Computed values

DFT-HSE06 predicts that SrIn2Se4 in Cccm has a calculated energy gap of 2.64 eV.
DFT-r2SCAN predicts that Co₂Pt₈As in P4/mmm has a calculated energy gap of 0.00 eV.
DFT-PBE gives BaGeO3 in P212121 a calculated energy gap of 3.60 eV.
r2SCAN+U gives TbMnWO6 in P21 (remark: 4f levels left out) a calculated energy gap of 1.24 eV.
DFT-r2SCAN predicts that Zr₃Co₄Sn₃ in Imm2 has a calculated energy gap of 0.00 eV.
DFT-PBE predicts that LaRuB in P4/nmm has a calculated energy gap of 0.00 eV.
r2SCAN+rVV10 gives Mg₅SiSb₂ in I4̄m2 a calculated energy gap of 1.02 eV.
DFT-r2SCAN gives NbBe₄C₃ in R3̄m a calculated energy gap of 0.00 eV.